Computed values

Task: estimate the HSE06 hybrid DFT result for the (101) tetragonal Al5Ni4Nb surface (P4/mmm) (8.4 Å thick layer).
Answer: work function 4.28 eV

Task: estimate the r²SCAN+rVV10 result for the (11-20) surface of Ni2Cu2Al3 (R3m) (5.4 Å film).
Answer: work function 4.43 eV